Calculated properties

According to PBE0-D3(BJ), the gas-phase reaction SbI3 → SbI2 + I has a Sb-I bond distance to the departing ligand in the reactant complex of 2.716 Å, a summed Wiberg-Mayer bond order to the departing ligand of 0.96, a relaxed bond force constant k_relaxed for the bond that dissociates of 142 N/m, a Bader fragment charge of the leaving ligand before dissociation of -0.33 e and a D_e to unrelaxed fragments of 235 kJ/mol.